DFT results

| compound | space group | functional | result |
|---|---|---|---|
| Pb2ThF8 | C2/m | r2SCAN+rVV10 | formation energy -3.5 eV/atom |
| WMoTe2Se2 | P-6m2 | r2SCAN+rVV10 | tungsten electric field gradient (V_zz) -20.3 ×10²¹ V/m²; W-site field-gradient asymmetry parameter 0.00; molybdenum electric field gradient (V_zz) -4.41 ×10²¹ V/m²; Mo-site field-gradient asymmetry parameter 0.00; absolute value of eQV_zz/h at the molybdenum nucleus 2.35 MHz; highest zero-field quadrupole resonance frequency of the Mo nuclei 0.704 MHz |
| Sr2NpPuO6 | P2_1/c | r2SCAN meta-GGA | hole effective mass at 19° from the normal to the ab plane 3.9 mₑ; hole mass along the b-axis 4.3 mₑ; hole eff. mass (19° from a) 7.1 mₑ |
| GdSb3O9 | P2_1/m | r2SCAN meta-GGA | atomic volume 12 Å³ per atom |
| Tl2BeF4 | Pnma | r2SCAN meta-GGA | beryllium electric field gradient (V_zz) -0.072 ×10²¹ V/m²; Be-site field-gradient asymmetry parameter 1; absolute value of eQV_zz/h at the beryllium nucleus 0.093 MHz; highest zero-field quadrupole resonance frequency of the Be nuclei 0.053 MHz |
| Al4GeS7 | Pmn2_1 | r2SCAN meta-GGA | 44 component of the elastic stiffness tensor in Voigt notation 9.6 GPa; 55 component of the elastic stiffness tensor in Voigt notation 7.4 GPa; 66 component of the elastic stiffness tensor in Voigt notation 16.8 GPa |
| HgFe2S2 | I4/mmm | r2SCAN+rVV10 | m_e* in the ab plane 1.3 mₑ; electron effective mass along c 28 mₑ |
| Ta2RhAu | P4mm | r2SCAN meta-GGA | DOS at the Fermi level 0.52 per eV per atom |
| LaPS4 | P21/m | r2SCAN+rVV10 | 44 component of the elastic stiffness tensor in Voigt notation 7.3 GPa; 55 component of the elastic stiffness tensor in Voigt notation 12.7 GPa; 66 component of the elastic stiffness tensor in Voigt notation 8.9 GPa; 15 component of the elastic stiffness tensor in Voigt notation 4.2 GPa; 25 component of the elastic stiffness tensor in Voigt notation -1.0 GPa; 35 component of the elastic stiffness tensor in Voigt notation 0.5 GPa |
| HfAl8 | I4/mmm | r2SCAN meta-GGA | formation energy -0.1 eV/atom |
| Sr2CuRuO6 | I4/m | r2SCAN+U | Sr 4d PDOS at E_F (states/eV/Sr atom) 0.071; Cu 3d PDOS at E_F (states/eV/Cu atom) 0.10; Ru 4d PDOS at E_F (states/eV/Ru atom) 1.73; O 2p PDOS at E_F (states/eV/O atom) 0.44 |
| Zr2Rh | Cmcm | r2SCAN meta-GGA | average Zr Bader charge 0.91 e; average Rh Bader charge -1.82 e |
| Er3B5O12 | Pmna | r2SCAN meta-GGA | hole effective mass along c 2.3 mₑ; hole mass along the b-axis 14 mₑ; m_h* along a 17 mₑ |
| InAs3 | R-3m | r2SCAN meta-GGA | ω_p 2.60 eV; r.m.s. Fermi speed 5.51 ×10⁵ m/s; λ × ρ_0 46.1 ×10⁻¹⁶ Ω m²; ħω_p,min 2.31 eV; largest principal value of ω_p 2.73 eV; product of resistivity and electron mean free path along the most favourable axis 40.9 ×10⁻¹⁶ Ω m² |
| MgZn3Te4 | I-42m | r2SCAN+rVV10 | bulk modulus 48 GPa |
| Ca5Cu2Ir2O12 | P1 | r2SCAN meta-GGA | 45 component of the elastic stiffness tensor in Voigt notation 4.2 GPa; 46 component of the elastic stiffness tensor in Voigt notation 11.8 GPa; 56 component of the elastic stiffness tensor in Voigt notation 10.4 GPa |
| Sr4CaZn | P4/mmm | r2SCAN meta-GGA | modulus of rigidity 9.3 GPa; Young modulus 23.3 GPa; Poisson ratio (ν) 0.25; crystallographic density D_x 2.84 g/cc; bulk modulus 15.8 GPa; Ranganathan–Ostoja-Starzewski anisotropy index 0.50 |
| Mg6Ir | Cmcm | r2SCAN meta-GGA | computed SOC-corrected band gap 0.00 eV |
| La2Mg3Sn4 | Cmce | r2SCAN meta-GGA | La 5d orbital occupancy per atom 2.3; normalized first moment of the occupied La 5d projected density of states about E_F -1.92 eV; La 4f orbital occupancy per atom 0.2; normalized first moment of the occupied La 4f projected density of states about E_F -1.09 eV; Sn 5s orbital occupancy per atom 1.6; normalized first moment of the occupied Sn 5s projected density of states about E_F -7.15 eV |
| ZrRh2Al5 | I4/mmm | r2SCAN meta-GGA | volume-specific absorption cross-section σ_abs/V of a small sphere in H₂O (400–700 nm) 13 μm²/μm³; volume-specific absorption cross-section σ_abs/V of a small sphere in H₂O (700–1350 nm) 4.8 μm²/μm³ |
| Tl3SnV2F9 | P-3m1 | r2SCAN+U shifted to the HSE06 gap | ordinary refractive index at 589 nm 2.01; refractive index along the c axis at 589 nm 2.02 |
| La2Ru12P7 | P-6 | r2SCAN meta-GGA | 11 component of the elastic stiffness tensor in Voigt notation 363 GPa; 12 component of the elastic stiffness tensor in Voigt notation 189 GPa; 13 component of the elastic stiffness tensor in Voigt notation 155 GPa; 33 component of the elastic stiffness tensor in Voigt notation 321 GPa; 44 component of the elastic stiffness tensor in Voigt notation 136 GPa |
| SeBr2 | Fd-3m | r2SCAN+rVV10 | wavelength of the reflectance dip 470 nm; R at the reflectance dip 16 % |
| Ba2InBi4 | I4/mmm | r2SCAN+rVV10 | 11 component of the elastic stiffness tensor in Voigt notation 74.3 GPa; 12 component of the elastic stiffness tensor in Voigt notation 17.4 GPa; 13 component of the elastic stiffness tensor in Voigt notation 22.2 GPa; 33 component of the elastic stiffness tensor in Voigt notation 68.9 GPa; 44 component of the elastic stiffness tensor in Voigt notation 23.5 GPa; 66 component of the elastic stiffness tensor in Voigt notation 15.0 GPa |
| Y6Ni2Bi | Immm | r2SCAN meta-GGA | volume-specific absorption cross-section σ_abs/V of a small sphere in H₂O (400–700 nm) 18 μm²/μm³; volume-specific absorption cross-section σ_abs/V of a small sphere in H₂O (700–1350 nm) 6.5 μm²/μm³ |
| Hf6CuAl2 | P-62m | r2SCAN meta-GGA | volume-specific absorption cross-section σ_abs/V of a small sphere in H₂O (400–700 nm) 16 μm²/μm³; volume-specific absorption cross-section σ_abs/V of a small sphere in H₂O (700–1350 nm) 5.4 μm²/μm³ |
| Ba2CaAlGe2 | Ibam | r2SCAN meta-GGA | Ba 5p orbital occupancy per atom 6.0; normalized first moment of the occupied Ba 5p projected density of states about E_F -14.50 eV; Al 3p orbital occupancy per atom 2.1; normalized first moment of the occupied Al 3p projected density of states about E_F -4.29 eV; Ge 4s orbital occupancy per atom 1.6; normalized first moment of the occupied Ge 4s projected density of states about E_F -8.33 eV |
| Fr5NaI6 | C2/m | r2SCAN+rVV10 | computed band gap E_g 3.9 eV |
| SrCoF5 | C2/c | HSE06 hybrid DFT | computed smallest direct gap 4.37 eV |
| ScAmSe3 | Cmcm | r2SCAN meta-GGA | net magnetization 1.2 μB/atom |
| Cu2AsCl6 | C2/c | r2SCAN+U+rVV10 | average Cu Bader charge 0.81 e; average As Bader charge 1.36 e; average Cl Bader charge -0.50 e |
| PuHI2 | R3m | r2SCAN+rVV10 | shortest Pu–H bond length 2.35 Å; shortest Pu–I bond length 3.18 Å |